Computed values

According to r²SCAN, an In atom (bonded to 6 O at 2.06 to 2.39 Å) in amorphous InGaZnO4 (a-InGaZnO4) (no defects, quench #3) (remark: such values missed their lab check, which had only other elements; a learned potential made the glass) has a ¹¹⁵In quadrupolar coupling constant C_Q of -258 MHz and a η (EFG) of 0.52.